Computed values

compound & symmetry & case & theory & remark & calculated band gap [eV] \\
\hline
monoclinic TiCr2S6 (titanium chromium sulfide) & C2/m, No. 12 & - & DFT-HSE06 & - & 0.0 \\
La2IrAg & R-3m & (11-20) surface, 4.2 Å film & HISS & - & 0.0 \\
Ta3WSe8 & Cm & - & HSE06+D3(BJ) & - & 0.0 \\
cubic Li4V4Os4Sn3Pb & P-43m, No. 215 & - & DFT (LDA) & doubtful: the gap is so narrow that the bands may be crossed or inverted & 0.0 \\